Calculated properties

compound & case & functional & remark & shortest Mo-Ti distance across the interface [Å] \\
\hline
coincidence interface of Mo(110) with Ti(0001) & 15:14 surface cells in registry, relative rotation 0.4°, titanium strained by 1.4% and -0.6% & r2SCAN & an idealized interface; the partner has distorted & 2.65 \\